{"formula": "Ti5Au2Al", "sg": "I4/mmm", "xc": "EAM (force field)", "incompressibility [GPa]": 100}
{"formula": "ordered MgZr0.75Ti0.25O3", "sg": "P-1", "xc": "GGA-PBEsol", "incompressibility [GPa]": 175}
{"formula": "InSeS", "sg": "Cm", "xc": "rVV10", "incompressibility [GPa]": 36}
{"formula": "ordered Al1.5Ga0.5S3", "sg": "Cm", "xc": "r²SCAN", "incompressibility [GPa]": 34}
{"formula": "Nb2Sn", "sg": "I4/mmm", "xc": "MACE-MPA-0 (machine-learned potential)", "incompressibility [GPa]": 163}
{"formula": "WRu4Al3", "sg": "I4/mmm", "xc": "MACE-MPA-0 (machine-learned potential)", "incompressibility [GPa]": 266}
{"formula": "Co7PdNi2", "sg": "P3m1", "xc": "EAM (force field)", "incompressibility [GPa]": 178}
{"formula": "ordered Zr0.4Ti0.6N", "sg": "Immm", "xc": "PET-OMat-S (machine-learned potential)", "incompressibility [GPa]": 251}